Simulation summary

## Tc + Cs system (two neutral atoms in free space), lowest state found, referenced to the free atoms
scalar-relativistic PBE0 results
remark: not checked against measurements
interaction energy (2.4 Å apart): 0.088 eV
interaction energy (2.6 Å apart): -0.273 eV

## adsorbed Si2H6 + adsorbed F → adsorbed SiH3SiH2 + adsorbed HF on Si-terminated TaSi2(10-12)
rev-vdW-DF2 results
remark: this method missed its lab check; an adsorbate has partly split; a lower path, on which other bonds change too, may exist; a much lower path may exist
activation barrier from the separately adsorbed reactants: 2.29 eV

## amorphous In-Ga-Zn-O (In:Ga:Zn = 10:1:1), O atom (neighbours In at 2.06 Å (which has 5 O), In at 2.08 Å (6 O), In at 2.18 Å (5 O)), defect-free, melt-quenched sample 3, broadened by 1 eV, energy scale aligned to the experimental peak of ZnO
LAK with a full core hole on r2SCAN geometries results
remark: such values missed their lab check; a learned potential made the glass
onset of the O K-edge absorption (where the cross-section reaches 0.25 Mb): 531.12 eV
centroid of the O K-edge absorption (over 528 to 548 eV): 538.19 eV
peak energy of the O K-edge absorption (1st of 4 peaks): 533.0 eV
peak energy of the O K-edge absorption (2nd of 4 peaks): 535.9 eV
peak energy of the O K-edge absorption (3rd of 4 peaks): 542.3 eV
peak energy of the O K-edge absorption (4th of 4 peaks): 544.7 eV

## amorphous Ga2O3, Ga atom (neighbours O at 1.83, 1.86 and 1.87 Å; H at 1.55 Å; nearest metal Ga at 3.04 Å; 1.55 Å from the defect) at an O vacancy holding one H (charge -1; as H on metal; the missing O was bonded to 3 Ga; nearest metals Ga at 1.3 Å, Ga at 1.6 Å, Ga at 2.6 Å, Ga at 3.5 Å and Ga at 3.5 Å)
HSE06 ΔSCF on r2SCAN geometries results
remark: not checked against measurements; a learned potential made the glass; metals trap two of the electrons, and in HSE06 such forms are almost never as stable as charge +1; without the cell's charged background, about 0.2 eV higher per unit of positive charge
core-level Ga 2p binding-energy shift (relative to its element's mean in the defect-free film): -0.06 eV

## HF adsorption on AlN(0001) covered by NH2 on 0.75 and NH3 on 0.25 of the top Al atoms, coverage 1.00 per nm², reacted: split into F (on Al) and H (on N), 1 F-H bond opened
ωB97M-V//r2SCAN+rVV10 results
remark: not checked against measurements; the slab has an unscreened polarization field; other products may be lower
reactive adsorption energy from the gas (negative if exothermic): -1.59 eV

## bare Ru(0001), reaction Ru(tmm)(CO)3 → C7H5O3Ru* + H* (by C-H scission; Ru(tmm)(CO)3 = tricarbonyl(trimethylenemethane)ruthenium) at a full inhibitor layer of pivalic acid (bound by tBuCOOH → C5H9O2* + ½ H2; 3.8 per nm²), less one molecule per cell,, 1.57 nm² cell
r2SCAN+rVV10 results
remark: the inhibitors move aside, over an unknown barrier
Bader charge of the reacting Ru atom at the transition state: 0.11 e
Bader charge of the reacting C atom at the transition state: -0.36 e
Bader charge of the reacting H atom at the transition state: -0.03 e

## wurtzite GaN in P63mc, Ge on Ga's site next to a vacancy of Ga, charge +1, spin 3/2, about C1 symmetry, nucleus: Ga with 4 N at 1.93 to 1.94 Å, 1.94 Å from the atom with the most spin
DD-PBE0 on HSE06 geometries results
remark: the ground state is unsure
quadrupole coupling eQVzz/h of ⁶⁹Ga: 10.4 MHz
net spin on the atom (in its Voronoi cell): -0.002 electrons

## the gas-phase dissociation SiMeI2 → SiMeI + I
B2GP-PLYP-D3(BJ)//ωB97X-D3(BJ) results
remark: not checked against measurements
bond dissociation energy at 0 K: 2.01 eV

## bond scission in SiClI2* yielding SiClI* + I* on Si-terminated TiSi(210) (axes chosen so that b < c < a)
r2SCAN+rVV10//rev-vdW-DF2 results
remark: the same calculation in rev-vdW-DF2 missed its lab check; no saddle, as the path falls straight to the products
energy of the proposed path's top above the adsorbed reactant: 0.04 eV

## a-Y2Si2O7, reaction Si-O + H2O → Si-OH + H-O of one molecule with one Si-O bond, at one 1.62 Å bond of the attacked SiO4 unit, selected for low transition-state energy, the leaving O bound to 1 Si and 2 Y at 94° and 126° from the bond
r2SCAN+rVV10 results
remark: barely checked against measurements; a learned potential made the glass; other bonds change too; probably about 0.2 eV too low, to judge by coupled cluster on molecules; the search is unsure in glasses with a metal; includes the molecule's move from another atom, where it may react more easily; the attacked bond doesn't fully break
activation barrier (from the molecule's lowest state beside the bond): 1.35 eV

## bare TiN(100), reaction [C4H9S]* + RuCp2 → C5H5* + [C4H9S]Ru(C5H5) (RuCp2 = bis(cyclopentadienyl)ruthenium) at a full inhibitor layer of butanethiol (bound by BuSH → C4H9S* + ½ H2; 5.6 per nm²), less one molecule per cell,, 1.78 nm² cell
rev-vdW-DF2//r2SCAN+rVV10 results
remark: not checked against measurements; from a constrained structure, not a true saddle; the reference layer relaxed to a lower form
transition-state energy (relative to the separated reactants): 4.26 eV
activation barrier (from the adsorbed state): 4.72 eV

## triclinic tungstia in P-1, no. 2
r2SCAN+rVV10//rev-vdW-DF2 results
remark: not checked against measurements; has imaginary modes
harmonic free energy of formation at 200 °C (from solid W and O2 gas at 1 bar): -1.997 eV/atom
harmonic free energy of formation at 300 °C (from solid W and O2 gas at 1 bar): -1.930 eV/atom
harmonic free energy of formation at 400 °C (from solid W and O2 gas at 1 bar): -1.865 eV/atom

## an isolated pair of neutral I and Pt atoms, lowest electronic state found, relative to the separate atoms
scalar-relativistic ωB97M-V results
remark: not checked against measurements; lacks spin-orbit coupling, which matters here
interaction energy (1.2 Å apart): 137.1 eV
interaction energy (1.3 Å apart): 87.53 eV
interaction energy (1.4 Å apart): 55.15 eV
interaction energy (1.5 Å apart): 34.24 eV
interaction energy (1.6 Å apart): 20.65 eV
interaction energy (1.8 Å apart): 6.025 eV

## an isolated pair of neutral Sn and Cs atoms, lowest electronic state found, classical scattering by the repulsive part of the potential, by centre-of-mass energy
scalar-relativistic MP2 results
remark: not checked against measurements
momentum-transfer cross section (at 100 eV): 6.14 Å²
momentum-transfer cross section (at 300 eV): 3.82 Å²
momentum-transfer cross section (at 1000 eV): 2.15 Å²
momentum-transfer cross section (at 3000 eV): 1.14 Å²

## InAs (F-43m) with Cd on 6.25% of the In sites (1.1×10²¹ cm⁻³), periodic array of neutral dopants, at the undoped r2SCAN+rVV10 lattice, no spin-orbit coupling
TASK on r2SCAN geometries results
remark: not checked against measurements
dopant scattering potential for holes (rms matrix element times cell volume, between states 0.73 Å⁻¹ apart and 0.26 eV from the band edge): 73 eV Å³

## perovskite-structured BaTiO3, (001) film clamped to the lattice of SrMoO3, space group Cm, pseudocubic axes a ≤ b, single domain at 0 K and fixed strain
r2SCAN+rVV10 with PBEsol's Born charges and ε∞ results
remark: this method missed its lab check; the cell is polar, so this may be a frozen ferroelectric's response; r2SCAN+rVV10 missed a lab check of how strain shifts anatase's soft mode
polarization induced by 1 MV/cm (normal to the film, in the softer sense): 2.49 μC/cm²
energy density stored at 1 MV/cm (normal to the film, in the softer sense): 1.25 J/cm³

## gaseous CuCp(NH3), name: ammine(cyclopentadienyl)copper
r2SCAN-D4//ωB97X-D3(BJ) results
remark: not checked against measurements
vertical ionization energy: 6.61 eV
adiabatic ionization energy: 6.51 eV

## gaseous Ge(iPr)Cl3⁺, doublet, cation of: trichloro(isopropyl)germane
ωB97X-D3(BJ) results
zero-point energy: 2.623 eV

## the reaction NbH2Cp2* → NbH2(Cp)* + (Cp)* on Si-terminated NbSi2(10-12)
harmonic transition-state theory on rev-vdW-DF2 results
remark: this method missed its lab check on barriers; a much lower path may exist; the saddle is mainly another motion than the bond's breaking
log10 of the forward rate constant in s⁻¹ (200 °C): -6.4
log10 of the forward rate constant in s⁻¹ (300 °C): -3.0
log10 of the forward rate constant in s⁻¹ (400 °C): -0.7

## O/Al(111) with 3.6 O atoms nm⁻² adsorbed on the originally clean surface, surface area of 0.83 nm² per cell
r2SCAN+rVV10 results
remark: this method missed its lab check on level shifts
work function: 4.12 eV
change in work function from the unmodified surface: -0.07 eV

## amorphous In-Zn oxide (In:Zn = 1:3), Zn atom (bonded to 5 O; 3.91 Å from the defect) at an O vacancy holding one H (charge -1; as H on metal; the missing O was bonded to 1 In and 3 Zn; nearest metals In at 1.4 Å, Zn at 1.8 Å, Zn at 2.1 Å, Zn at 2.7 Å and Zn at 3.3 Å)
r2SCAN meta-GGA results
remark: such values missed their lab check; a learned potential made the glass; it may ionize in a larger cell; metals trap two of the electrons, and in HSE06 such forms are almost never as stable as charge +1
quadrupole coupling C_Q of ⁶⁷Zn: 19.8 MHz
field-gradient asymmetry η: 0.47

## β-Si3N4(0001) covered with NH2 (6.0 nm⁻²) and NH (6.0 nm⁻²), band of the N-C stretch of CH3 bonded to N (the 3rd highest in wavenumber of 3 such; 2 modes per cell) at the reacting site after the step N-H* + Hf(NEtMe)4 → N-Hf(NEtMe)3* + HNEtMe, in-plane cell area of 1.5 nm²
DFT (PBEsol) results
remark: the product may have lower forms
mean length of the stretching bonds: 1.452 Å

## gas-phase reaction BH2OCH(CH2N(CH3)2)(CH3) → BH2OCHCH2N(CH3)2 + CH3
ωB97M(2)//PBE0-D3(BJ) results
remark: not checked against measurements
reaction enthalpy at 298 K: 352.5 kJ/mol

## m-hafnium(IV) oxide, substitutional S impurity at the O site, charge +1, spin 1/2, on the O site with 3 Hf at a mean 2.08 Å, about C1 symmetry, nucleus: Hf with 6 O at 2.06 to 2.17 Å and 1 S at 2.44 Å, 2.44 Å from the atom with the most spin
HSE06 hybrid DFT results
remark: this charge is never the stable one; the isotropic part lacks core polarization
principal ¹⁷⁷Hf hyperfine value (smallest in size): -12.9 MHz
principal ¹⁷⁷Hf hyperfine value (middle in size): -13.4 MHz
principal ¹⁷⁷Hf hyperfine value (largest in size): -15.3 MHz